Simulation summary

Within HSE06, a C(O) center in lithium metagermanate (Li2GeO3) (Cmc21) (4a site at (0, 0.37, 0.86)) (remark: further charges may be stable) is found to have a (−/2−) thermodynamic transition level above the valence band edge of 4.92 eV and a (−/2−) thermodynamic transition level below the conduction band edge of 0.75 eV.

A H(i) center in cubic scandium fluoride was studied in HSE06, where its (+/−) thermodynamic transition level above the valence band edge equals 6.29 eV and its (+/−) thermodynamic transition level below the conduction band edge equals 2.51 eV.

Within PBE0, the Ga(Hf)-Y(Zr) associate in HZO (HfZrO4) (Pc) (chemically ordered alloy) (remark: Ga_Hf–Y_Zr(-4) can rearrange into a lower defect; some electrons of Ga_Hf–Y_Zr(-4) may be the host's own; the host may rearrange around Ga_Hf–Y_Zr(-4)) is found to have a (2−/4−) thermodynamic transition level above the valence band edge of 5.86 eV.

The Ga(Si)-P(Si) associate in α-quartz silica was studied in HSE06, where its (+/0) thermodynamic transition level above the valence band edge equals 0.48 eV and its (+/0) thermodynamic transition level below the conduction band edge equals 7.31 eV.

Within HSE06, an Al(Zn) center in Cd3Te4Zn (I-42m) is found to have a (+/0) thermodynamic transition level above the valence band edge of 1.70 eV and a (+/0) thermodynamic transition level below the conduction band edge of 0.01 eV.

Within DD-RSH-CAM, a Mg(Na) center in BKNa2O3 (Pmmn) (remark: further charges may be stable) is found to have a (+/−) thermodynamic transition level above the valence band edge of 6.74 eV and a (+/−) thermodynamic transition level below the conduction band edge of 0.83 eV.

Within DD-RSH-CAM, a S(P) center in pseudocubic P4Si3 (P-43m) (remark: further charges may be stable) is found to have a (+/0) thermodynamic transition level above the valence band edge of 0.88 eV and a (+/0) thermodynamic transition level below the conduction band edge of 0.04 eV.

Within HSE06, In on Zn's site in ZnO (F-43m) (remark: further charges may be stable) is found to have a (+/0) thermodynamic transition level above the valence band edge of 2.37 eV and a (+/0) thermodynamic transition level below the conduction band edge of 0.03 eV. Experimentally, ZnO (P63mc) has a defect level below the conduction band of 63.2 meV, or 0.0632 eV (for In, donor, In on Zn site, photoluminescence). Experimentally, ZnO (wurtzite, P63mc) has a defect level below the conduction band of 63.2 meV, or 0.0632 eV (for In, donor, Zn site, liquid-helium temperature).

Within DD-RSH-CAM, a N(Ge) center in Ge5Si11 (Cm) (2a site at (0.53, 0, 0.61)) is found to have a (+/0) thermodynamic transition level above the valence band edge of 0.14 eV, a (+/0) thermodynamic transition level below the conduction band edge of 0.84 eV, a (0/−) thermodynamic transition level above the valence band edge of 0.71 eV and a (0/−) thermodynamic transition level below the conduction band edge of 0.26 eV.

K on Ba's site in Ba2AlNbO6 (Fm-3m) was studied in DD-RSH-CAM, where its (+/0) thermodynamic transition level above the valence band edge equals 1.06 eV, its (+/0) thermodynamic transition level below the conduction band edge equals 4.50 eV, its (0/−) thermodynamic transition level above the valence band edge equals 1.19 eV and its (0/−) thermodynamic transition level below the conduction band edge equals 4.37 eV.

An Y(i) center in yttrium molybdate (Y2Mo3O12) (Pba2) was studied in DD-RSH-CAM, where its (3+/2+) thermodynamic transition level above the valence band edge equals 3.93 eV and its (3+/2+) thermodynamic transition level below the conduction band edge equals 3.09 eV.

A F(O) center in BCoO3 (R-3c) was studied in r2SCAN with HSE06 band edges, where its (+/0) thermodynamic transition level above the valence band edge equals 1.64 eV and its (+/0) thermodynamic transition level below the conduction band edge equals 1.63 eV.

Within HSE06, a S(Sn) center in olivine-type Mg2S4Sn is found to have a (2+/0) thermodynamic transition level above the valence band edge of 1.52 eV, a (2+/0) thermodynamic transition level below the conduction band edge of 1.72 eV, a (0/−) thermodynamic transition level above the valence band edge of 2.03 eV, a (0/−) thermodynamic transition level below the conduction band edge of 1.22 eV, a (−/2−) thermodynamic transition level above the valence band edge of 2.30 eV and a (−/2−) thermodynamic transition level below the conduction band edge of 0.95 eV.

Interstitial H in Tb3ONSe2 (C2/m) was studied in r2SCAN with HSE06 band edges (remark: 4f levels left out), where its (+/−) thermodynamic transition level above the valence band edge equals 2.08 eV and its (+/−) thermodynamic transition level below the conduction band edge equals 0.85 eV.

C on B's site in CaMgB14 (Imma) (site 8h at 0 0.14 0.38) was studied in HSE06, where its (+/0) thermodynamic transition level above the valence band edge equals 1.74 eV and its (+/0) thermodynamic transition level below the conduction band edge equals 0.03 eV.

Within HSE06, a N(Te) center in B1 strontium telluride is found to have a (2+/+) thermodynamic transition level above the valence band edge of 0.48 eV, a (2+/+) thermodynamic transition level below the conduction band edge of 1.97 eV, a (+/0) thermodynamic transition level above the valence band edge of 0.78 eV, a (+/0) thermodynamic transition level below the conduction band edge of 1.66 eV, a (0/−) thermodynamic transition level above the valence band edge of 0.91 eV and a (0/−) thermodynamic transition level below the conduction band edge of 1.54 eV.